First-principles data

Task: estimate the SCAN+rVV10 result for the (311) surface of Sr2Rh (Fm-3m) (10.9 Å film) (remark: doubtful: it includes the strain energy of another functional's geometry).
Answer: surface energy σ 0.72 J m⁻²

Q: What does DFT-HSE06 give for the ScPb<sub>2</sub>BiO<sub>6</sub> (010) surface (P2<sub>1</sub>/c) (8.8 Å thick)?
A: The surface energy σ is 0.82 J m⁻².

Task: estimate the DFT-PBEsol result for the (100) surface of Rb2N3I (P4/mbm) (6.2 Å film).
Answer: surface energy σ 0.16 J m⁻²

Task: estimate the r2SCAN+rVV10 result for the Mg<sub>2</sub>Si (111) surface (Fm-3m) (14.6 Å thick).
Answer: surface energy σ 0.78 J m⁻²

Task: estimate the DFT-PBEsol result for the CrRu<sub>2</sub>Zn (110) surface (P4/mmm) (8.1 Å thick).
Answer: surface energy σ 2.55 J m⁻²

Task: estimate the DFT-r2SCAN result for the La<sub>2</sub>Pd<sub>4</sub>P<sub>3</sub> (100) surface (I-4m2) (8.3 Å thick).
Answer: surface energy σ 1.38 J m⁻²

Q: What does TM give for the (010) surface of CaMnF6 (C2/m) (14.3 Å film) (remark: doubtful: it includes the strain energy of another functional's geometry)?
A: The surface energy σ is 0.63 J m⁻².

Q: What does r2SCAN+SOC give for the Ta<sub>2</sub>Mo<sub>3</sub> (0001) surface (R-3m) (13.9 Å thick)?
A: The surface energy σ is 3.66 J m⁻².

Q: What does DFT-HSE06 give for the (11-20) surface of BaIr (R-3m) (8.7 Å film) (remark: doubtful: it includes the strain energy of another functional's geometry)?
A: The surface energy σ is 0.66 J m⁻².

Task: estimate the DFT-HSE06 result for the ZrNb<sub>2</sub>MoN<sub>4</sub> (11-20) surface (P3m1) (4.5 Å thick) (remark: doubtful: it includes the strain energy of another functional's geometry).
Answer: surface energy σ 2.23 J m⁻²

Q: What does DFT-r2SCAN give for the V<sub>7</sub>Co (100) surface (I4/mmm) (8.2 Å thick)?
A: The surface energy σ is 2.80 J m⁻².

Task: estimate the r2SCAN+SOC result for the (110) surface of Y3CuZn2 (P4/mmm) (9.8 Å film) (remark: doubtful: it includes the strain energy of another functional's geometry).
Answer: surface energy σ 1.14 J m⁻²

Q: What does DFT-HSE06 give for the Sc<sub>4</sub>PtNi<sub>3</sub> (11-20) surface (R-3m) (11.2 Å thick) (remark: doubtful: it includes the strain energy of another functional's geometry)?
A: The surface energy σ is 1.35 J m⁻².

Q: What does r2SCAN+D4 give for the FrK<sub>2</sub>As (110) surface (Fm-3m) (5.9 Å thick)?
A: The surface energy σ is 0.21 J m⁻².

Q: What does DFT-PBEsol give for the PdCu<sub>3</sub> (100) surface (I4/mmm) (7.4 Å thick)?
A: The surface energy σ is 1.83 J m⁻².

Q: What does N12 give for the Ni<sub>6</sub>ZnGa<sub>8</sub> (0001) surface (R-3) (9.7 Å thick) (remark: doubtful: it includes the strain energy of another functional's geometry)?
A: The surface energy σ is 1.50 J m⁻².